Computed values

crystal	case	functional	remark	result
N_O in amorphous In-Ga-Zn-O (In:Ga:Zn = 5:1:3)	q = -1, nitride configuration, d(N–Zn) = 1.88 Å, d(N–In) = 2.09, 2.14, 2.25 Å	DFT (r2SCAN)	a learned potential made the glass	highest harmonic LVM wavenumber of the defect in a rigid host 693 1/cm; Bader charge q_Bader of that N -1.48 e
F on O's site in amorphous In-Ga-Zn oxide (In:Ga:Zn = 1:4:1)	charge +1, as a fluoride ion, with F bonded to Ga at 1.85 Å, Ga at 2.08 Å, Ga at 2.28 Å	DFT (r2SCAN)	a learned potential made the glass	highest harmonic LVM wavenumber of the defect in a rigid host 510 1/cm; Bader charge q_Bader of that F -0.79 e
interstitial Cl in amorphous InGaZnO4 of low density (5.24 g/cm³)	charge -1, as a chloride ion, with Cl bonded to Zn at 2.40 Å, In at 2.66 Å	DFT (r2SCAN)	a learned potential made the glass	highest harmonic LVM wavenumber of the defect in a rigid host 204 1/cm; Bader charge q_Bader of that Cl -0.66 e
N-for-O substitution in amorphous In-Zn oxide with 1 In to every 5 Zn	charge -1, as a nitride ion, with N bonded to Zn at 1.99 Å, Zn at 2.13 Å, In at 2.15 Å, In at 2.27 Å, In at 2.59 Å	DFT (r2SCAN)	a learned potential made the glass	highest harmonic LVM wavenumber of the defect in a rigid host 583 1/cm; Bader charge q_Bader of that N -1.51 e
Cl on O's site in amorphous In-Ga-Zn oxide (In:Ga:Zn = 5:1:6)	charge -1, as a chloride ion, with two electrons trapped near it, with Cl bonded to Zn at 2.34 Å, Zn at 2.40 Å, In at 2.84 Å	DFT (r2SCAN)	a learned potential made the glass; in a larger cell the conduction band may take its electrons	highest harmonic LVM wavenumber of the defect in a rigid host 276 1/cm; Bader charge q_Bader of that Cl -0.68 e
N-for-O substitution in amorphous In-Ga oxide with 1 In to every 2 Ga	charge -1, as a nitride ion, with N bonded to Ga at 1.86 Å, Ga at 1.92 Å, Ga at 2.21 Å, In at 2.24 Å	DFT (r2SCAN)	a learned potential made the glass	highest harmonic LVM wavenumber of the defect in a rigid host 700 1/cm; Bader charge q_Bader of that N -1.60 e
one added water molecule (whole or as two hydroxyls) in amorphous In-Ga-Zn oxide (In:Ga:Zn = 2:1:3)	charge 0, as two hydroxyls, with O bonded to Ga at 2.02 Å, In at 2.12 Å, and O bonded to Ga at 1.89 Å, Zn at 2.06 Å, In at 2.43 Å	DFT (r2SCAN)	a learned potential made the glass	highest harmonic LVM wavenumber of the defect in a rigid host 2992 1/cm; average Bader charge of those O atoms -1.33 e
N_O in amorphous In-Ga-Zn-O (In:Ga:Zn = 2:1:1)	charge -1, as a nitride ion, with N bonded to Zn at 1.90 Å, Zn at 1.95 Å, In at 2.10 Å, In at 2.12 Å	DFT (r2SCAN)	a learned potential made the glass	highest harmonic LVM wavenumber of the defect in a rigid host 692 1/cm; Bader charge q_Bader of that N -1.53 e
amorphous indium gallium oxide (In:Ga = 1:1 in atomic ratio) with interstitial chlorine	charge -1, as a chloride ion, with Cl bonded to Ga at 2.52 Å, In at 2.70 Å, In at 2.80 Å	DFT (r2SCAN)	a learned potential made the glass	highest harmonic LVM wavenumber of the defect in a rigid host 248 1/cm; Bader charge q_Bader of that Cl -0.69 e
Cl_O in amorphous In-Ga-Zn-O (In:Ga:Zn = 1:1:2)	charge +1, as a chloride ion, with Cl bonded to Zn at 2.30 Å, Zn at 2.41 Å, In at 2.52 Å	DFT (r2SCAN)	a learned potential made the glass	highest harmonic LVM wavenumber of the defect in a rigid host 285 1/cm; Bader charge q_Bader of that Cl -0.64 e
chlorine interstitial (Cl_i) in a-In-Ga-Zn-O with In:Ga:Zn = 4:2:3	charge -1, as a chloride ion, with Cl bonded to Zn at 2.39 Å, In at 2.78 Å, In at 2.82 Å	DFT (r2SCAN)	a learned potential made the glass	highest harmonic LVM wavenumber of the defect in a rigid host 234 1/cm; Bader charge q_Bader of that Cl -0.68 e
Cl-for-O substitution in amorphous Ga-Zn oxide with 1 Ga to every 2 Zn	charge +1, as a chloride ion, with Cl bonded to Ga at 2.28 Å, Zn at 2.43 Å, Zn at 2.48 Å	DFT (r2SCAN)	a learned potential made the glass	highest harmonic LVM wavenumber of the defect in a rigid host 286 1/cm; Bader charge q_Bader of that Cl -0.63 e
F on O's site in amorphous In-Zn oxide (In:Zn = 1:2)	charge +1, as a fluoride ion, with F bonded to Zn at 2.09 Å, In at 2.20 Å, Zn at 2.45 Å	DFT (r2SCAN)	a learned potential made the glass	highest harmonic LVM wavenumber of the defect in a rigid host 304 1/cm; Bader charge q_Bader of that F -0.81 e
F-for-O substitution in amorphous In-Zn oxide with 5 In to every 1 Zn	fluoride-type F with three In nearest neighbors (2.18, 2.27, 2.28 Å), defect in the +1 state	DFT (r2SCAN)	a learned potential made the glass	highest harmonic LVM wavenumber of the defect in a rigid host 369 1/cm; Bader charge q_Bader of that F -0.81 e
F interstitial defect in amorphous In2O3	fluoride-type F with three In nearest neighbors (2.17, 2.26, 2.55 Å), defect in the -1 state	DFT (r2SCAN)	a learned potential made the glass	highest harmonic LVM wavenumber of the defect in a rigid host 343 1/cm; Bader charge q_Bader of that F -0.80 e
amorphous gallium zinc oxide (Ga:Zn = 1:1 in atomic ratio) with interstitial fluorine	defect charge -1, fluoride anion with Ga–F and Zn–F bonds of 1.89 and 2.07 Å, respectively	DFT (r2SCAN)	a learned potential made the glass	highest harmonic LVM wavenumber of the defect in a rigid host 462 1/cm; Bader charge q_Bader of that F -0.80 e